* O5 Rb1 Ru1 Sr2 [No. 71], 99Ru Mössbauer spectroscopy: r2SCAN Ru Mössbauer shift δ (w.r.t. Ru metal) 0.00 mm/s, quadrupole coupling eQV_zz at the Ru site 0.74 mm/s, principal EFG component Vzz at the Ru site 9.59 ×10²¹ V/m², EFG asymmetry parameter η at the Ru site 0.30
* Gd1 Ge2 Ru2 [No. 139], 99Ru Mössbauer spectroscopy: r2SCAN Ru Mössbauer shift δ (w.r.t. Ru metal) -0.45 mm/s, quadrupole coupling eQV_zz at the Ru site 0.34 mm/s, principal EFG component Vzz at the Ru site 4.44 ×10²¹ V/m², EFG asymmetry parameter η at the Ru site 0.00
* ZrRuRhGa [F-43m], 99Ru Mössbauer spectrum: r2SCAN Ru Mössbauer shift δ (w.r.t. Ru metal) -0.51 mm/s, quadrupole coupling eQV_zz at the Ru site 0.00 mm/s
* V2RuRh9 [P4/mmm], 99Ru Mössbauer spectrum: r2SCAN Ru Mössbauer shift δ (w.r.t. Ru metal) -0.10 mm/s, quadrupole coupling eQV_zz at the Ru site -0.08 mm/s, principal EFG component Vzz at the Ru site -0.98 ×10²¹ V/m², EFG asymmetry parameter η at the Ru site 0.00
* Co1 Fe2 P2 Ru1 [No. 26], 99Ru Mössbauer spectroscopy: r2SCAN Ru Mössbauer shift δ (w.r.t. Ru metal) -0.61 mm/s, quadrupole coupling eQV_zz at the Ru site 0.39 mm/s, principal EFG component Vzz at the Ru site 5.08 ×10²¹ V/m², EFG asymmetry parameter η at the Ru site 0.60
* Sc3RuSi3 [Pnma], 99Ru Mössbauer spectrum: r2SCAN Ru Mössbauer shift δ (w.r.t. Ru metal) -0.24 mm/s, quadrupole coupling eQV_zz at the Ru site -0.14 mm/s, principal EFG component Vzz at the Ru site -1.78 ×10²¹ V/m², EFG asymmetry parameter η at the Ru site 0.37
* Li4NiRuO6 [C2], 99Ru Mössbauer spectrum: r2SCAN Ru Mössbauer shift δ (w.r.t. Ru metal) 0.10 mm/s, quadrupole coupling eQV_zz at the Ru site 0.23 mm/s, principal EFG component Vzz at the Ru site 2.94 ×10²¹ V/m², EFG asymmetry parameter η at the Ru site 0.56
* Ga3 Ru1 Sn2 Y3 [No. 189], 99Ru Mössbauer spectroscopy: r2SCAN Ru Mössbauer shift δ (w.r.t. Ru metal) -0.32 mm/s, quadrupole coupling eQV_zz at the Ru site 0.16 mm/s, principal EFG component Vzz at the Ru site 2.04 ×10²¹ V/m², EFG asymmetry parameter η at the Ru site 0.00